Computed values

Task: estimate the WC result for cubic RuFeSr₂O₆ [Fm3̄m].
Answer: average DOS within approximately ±0.4 eV of the Fermi level 0.475 states/eV per atom, near-E_F spin polarization 36.28 %, maximum local spin moment 3.284 μ_B and alloy formation enthalpy from the Pm3̄m parent compounds SrFeO₃ and SrRuO₃ -4.031 meV atom⁻¹

Q: What does r2SCAN give for the (100) surface of Ta6WMo [I4/mmm] (6.9 Å film)?
A: The work function is 4.81 eV.

Q: What does WC give for hexagonal Ru₂Mo [P6₃/mmc]?
A: The average DOS within approximately ±0.2 eV of the Fermi level is 0.942 states/eV per atom.

Task: estimate the r²SCAN+SOC result for the (110) surface of IrGe2 [Fm-3m] (16.7 Å film).
Answer: computed bandgap 0.00 eV